First-principles data

With vdW-DF-cx, we obtain for VZn3 in Cmcm, no. 63 (remark: doubtful: it includes the strain energy of another functional's geometry) an energy relative to the Pm-3m structure of 110.6 meV/atom.